Formula; Case; Functional; Remark; ⟨d⟩ of the stretching bonds [angstrom]
α-cristobalite SiO2(101) with 4.9 single silanols per nm²; band of the Si-O stretch of OH bonded to Hf and Si (one mode per cell) at the reacting site after the step Hf-O-H* + InMe3 → Hf-O-InMe2* + CH4 (earlier: HfCl4 binds at O-H and loses Cl as HCl, then H2O replaces the grafted group's Cl with OH, releasing HCl (three times)), 1.6 nm² cell; rev-vdW-DF2; the product may have lower forms; 1.677